RbPbPO4 in P21/m
functional: r²SCAN
electric field gradient V$_{zz}$ at P: -1.38 ×10²¹ V/m²
quadrupole asymmetry parameter for phosphorus: 1